When Ge-site vanadium in argutite (GeO$_2$) (charge -1, spin 1, about D2h symmetry, nucleus: Ge with 6 O at 1.84 to 1.92 Å, 3.44 Å from the atom with the most spin, mean of 4 alike) is calculated with PBEsol on HSE06 geometries (remark: the isotropic part lacks core polarization), the isotropic ⁷³Ge hyperfine constant is -9.00 MHz and the ⁷³Ge anisotropic hf coupling A$_{aniso}$ (A∥ = A$_{iso}$ + 2A_aniso) is -0.16 MHz.